S at the O site near the interface of a-HfO2 on ML MoS2, site in the amorphous HfO2 film, 1.2 Å off interface 1, CN = 3 (Hf) by TASK (remark: one site in one model; shallow levels aren't counted; includes a wider rearrangement of the stack; a more oxidized form may be more stable; a charge that is stable in HSE06 wasn't tried in r2SCAN) → stable defect charge at EF = EV of 1L-MoS2 6 e, thermodynamically stable charge state q at EF = Ec of monolayer MoS2 0.00 e
an S vacancy near the interface of amorphous Al2O3 on monolayer MoS2, 1.5 Å into the monolayer MoS2 from interface 1 by HISS (remark: one site in one model; shallow levels aren't counted; a broken-symmetry spin state) → stable defect charge at EF = EV of 1L-MoS2 1 e, thermodynamically stable charge state q at EF = Ec of monolayer MoS2 -2 e